DFT results

CsAg₂Br₃ [Cmcm, orthorhombic] by GGA-PBEsol => density 4.936 g cm⁻³, mean nearest-neighbor separation 2.824 angstrom, lattice parameter a 10.45 angstrom, b-axis lattice constant 13.27 angstrom, cell parameter along the c axis 5.712 angstrom, mean distance d_avg of the 6 nearest atoms from the Ag site 2.756 angstrom
CaCoFeGe₂ [I4̄m2, tetragonal] by GGA-PBEsol => density 6.301 g cm⁻³, mean nearest-neighbor separation 2.464 angstrom, lattice parameter a 3.966 angstrom, cell parameter along the c axis 10.05 angstrom, mean distance d_avg of the 4 nearest atoms from the Co site 2.303 angstrom